{"compound": "initially bare Mo(100), then modified (added F: 5.1 per nm²)", "system": "recoil ejection of Mo from the surface, kick along the outward normal to the Mo atom, which has 9 Mo-Mo and 1 Mo-F bonds to the surface and lies 1.48 Å below the highest atom, 0.79 nm² cell at 0 K", "method": "r²SCAN molecular dynamics", "remark": "this method missed its lab check on differences between elements' cohesive energies; r2SCAN probably overstates the slab's magnetism; it probably has to squeeze past another atom; from the kinematics of one elastic head-on hit from behind, so not a sputtering threshold", "lowest helium ion kinetic energy that can impart the threshold recoil [eV]": 44.9, "lowest neon ion kinetic energy that can impart the threshold recoil [eV]": 12.0, "lowest argon ion kinetic energy that can impart the threshold recoil [eV]": 8.32, "lowest krypton ion kinetic energy that can impart the threshold recoil [eV]": 6.94, "lowest xenon ion kinetic energy that can impart the threshold recoil [eV]": 7.08, "knock-on threshold (incident electron energy) [keV]": 244}
{"compound": "2H-AlN", "system": "Hf–Hf defect pair (Hf_Al–Hf_Al), charge 0, spin 1, about Cs symmetry, nucleus: N with 2 Al at 1.80 to 1.85 Å and 2 Hf at 2.06 Å, 2.06 Å from the atom with the most spin", "method": "r²SCAN on HSE06 geometries", "remark": "the ground state is unsure", "¹⁴N NQCC [MHz]": 0.54, "net spin within the atom's Voronoi cell [electrons]": 0.122}
{"compound": "low quartz (SiO₂)", "system": "C–H defect pair (C_Si–Hᵢ), spin magnetic moments of 1 and 0 μB in charge states 0 and -1, respectively, metastable in charge state 0", "method": "HSE06", "remark": "one charge is never the lowest (negative U); such energies were too low in their lab check", "vertical emission energy for radiative electron capture at charge state 0 [eV]": 0.24, "vertical excitation energy from the defect level to the CBM, initial charge state -1 [eV]": 5.53, "vertical emission energy for radiative hole capture at charge state -1 [eV]": 2.30, "vertical photoionization energy for hole emission from charge state 0 [eV]": 7.58}
{"compound": "the gas-phase dissociation SbMe2Ph⁺ → SbMePh + CH3⁺", "method": "ωB97M-V//ωB97X-D3(BJ)", "remark": "not checked against measurements", "0 K dissociation energy [eV]": 4.53}